Pd13S2 in P-1; r2SCAN; V/N 15.4 Å3/atom
LiV2O2F2 in I41md; a study of an altermagnet's splitting in HSE06 (with r2SCAN+U's k-mesh correction) (remark: from a coarse k-mesh); average altermagnetic spin splitting (HSE06) 0.021 eV
Ti3O5 (trititanium pentoxide) in Cmc21; r2SCAN+U; B0 179 GPa
Ni2Pd4CuAg in P4/mmm; r2SCAN; max. atomic moment 1.12 Bohr magnetons; net magnetization 0.31 T; absolute spin polarisation at the Fermi level 53 %; E(lowest non-FM order) − E(FM) 4 meV per magnetic atom
Co2Sb2O5 in P-1; r2SCAN+U+rVV10; density ρ 5.29 g cm⁻³; energy above the convex hull of competing phases 113 meV/atom
Er2Mn3Ru4B6 in R-3m; r2SCAN (remark: 4f moments left out); net spin moment 0.00 μB/atom
SC16 gallium arsenide(111) surface in Pa-3; r2SCAN; surface energy γ 0.65 J m-2 [measured: GaAs (F-43m): surface energy = 0.76 J/m² (single crystal, (110) face, double cantilever beam)]
Mo3Fe2 in P4/mbm, no spin; r2SCAN; formation energy from the elements 0.45 eV/atom
Ni3Ga2Sb4 in P21/m; r2SCAN+rVV10; V/N 18.6 Å3/atom
Ga3Ge2 in C2; r2SCAN; density ρ 5.57 g cm⁻³; energy above the convex hull of competing phases 61 meV/atom; energy of cohesion 3.19 eV/atom; N(EF) 0.15 per eV per atom
Mg2Ti2Se5 in P-3; r2SCAN+rVV10 (remark: the magnetic order is undecided); max. atomic moment 0.81 Bohr magnetons; net magnetization 0.04 T; absolute spin polarisation at the Fermi level 84 %
Ta4Ni3PtB4 in Pm; r2SCAN; formation energy from the elements -0.65 eV/atom
BaCoZnAs2 in Imma; r2SCAN; calculated bandgap energy 0.00 eV
Sn2WO7 in P-1; r2SCAN+rVV10; formation energy from the elements -2.07 eV/atom
LuFe2GeC in Cmcm, double counting: fixed, bands: pbesol, kelvin: 600; PBEsol+DMFT at 600 K with a fixed double counting; minimum of the magnetic-ion character at the VBM and at the CBM (DMFT, 0 if gapless or if the gap is set by a wide band) 0.00 %
Fe2Pd3CuAl6 in P-3m1; PBEsol; net spin moment 0.00 μB/atom
In2N in I-42d; r2SCAN; V/N 19.0 Å3/atom
Bi2Zn2Te5 in P-3m1; the learned potential PET-MAD, at its own relaxed structure and not DFT's; equilibrium volume predicted by a machine-learned interatomic potential 33.79 Å3/atom; E_f (MLIP energies, MLIP-relaxed geometries) -0.375 eV/atom; MLIP energy above competing phases (MLIP-relaxed structures) 51 meV/atom
AgCuSF6 in P21; r2SCAN+rVV10; V/N 13.3 Å3/atom
Mg2BPN4 in I-4; r2SCAN; net spin moment 0.00 μB/atom
ZrWO4 in Pmn21; r2SCAN; net spin moment 0.00 μB/atom
CuHgO2 in P21/c; r2SCAN+rVV10; max. atomic moment 0.60 Bohr magnetons; net magnetization 0.00 T; E(lowest non-FM order) − E(FM) -23.4 meV per magnetic atom
BaCu2S2(103) surface in I4/mmm; r2SCAN; ionization potential (IP) 3.50 eV
HfFeSi3 in Immm; r2SCAN (remark: the magnetic order is undecided); net spin moment 0.01 μB/atom
KRu3Mo2O14 in R-3m; r2SCAN+U; V/N 14.7 Å3/atom
BaWC2 in P1; r2SCAN+rVV10 (remark: the magnetic order is undecided); net spin moment 0.01 μB/atom
V2NiCu in Pm; r2SCAN; max. atomic moment 0.76 Bohr magnetons; net magnetization 0.02 T; absolute spin polarisation at the Fermi level 2 %
NbMn6Al6Si8 in C2; r2SCAN; net spin moment 0.00 μB/atom
NiGa2ZrN4 in P31m; r2SCAN; V/N 11.7 Å3/atom
LaHf4Mo2 in Pm; r2SCAN; density ρ 10.97 g cm⁻³; energy above the convex hull of competing phases 72 meV/atom; energy of cohesion 5.80 eV/atom; N(EF) 0.69 per eV per atom
Ti4Mn in I4/m; r2SCAN; density ρ 5.25 g cm⁻³; energy of cohesion 4.43 eV/atom; N(EF) 1.068 per eV per atom
LiPd2Al in I4/mmm; r2SCAN; density ρ 7.65 g cm⁻³; energy above the convex hull of competing phases -42 meV/atom; energy of cohesion 4.15 eV/atom; N(EF) 0.27 per eV per atom